Simulation summary

- wurtzite GaN (P63mc), vacancy of Ga, charge -2, spin 1/2, about Cs symmetry, nucleus: Ga with 4 N at 1.92 to 1.95 Å, 1.93 Å from the atom with the most spin: PBEsol on HSE06 geometries (remark: the isotropic part lacks core polarization) ⁶⁹Ga isotropic hyperfine coupling -69.8 MHz, dipolar hyperfine coupling T(⁶⁹Ga) (A∥ = A<sub>iso</sub> + 2T) 2.88 MHz